First-principles data

| compound | symmetry | system | method | longitudinal speed of sound in a polycrystal [km/s] | transverse speed of sound in a polycrystal [km/s] | elastic Debye temperature [K] |
|---|---|---|---|---|---|---|
| CoPd | Pmma | P = 20 GPa | DFT-HSE06 | 5.267 | 2.174 | 314.4 |
| TiWMn4 | F-43m | - | SevenNet-l3i5 (machine-learned potential) | 5.188 | 2.183 | 317.6 |